Si dangling bond backed by two Si and one O near the SiO<sub>2</sub>/Si<sub>0.75</sub>Ge<sub>0.25</sub>(001) interface, with the Si<sub>0.75</sub>Ge<sub>0.25</sub> strained to Si, 0.8 Å into the Si0.75Ge0.25 from interface 2 by DFT (r2SCAN) (remark: one site in one model; the same calculation in HSE06 failed its lab check on Si and SiC) -> energy of the +1/0 transition level relative to the valence-band edge of Si<sub>0.75</sub>Ge<sub>0.25</sub> 0.06 eV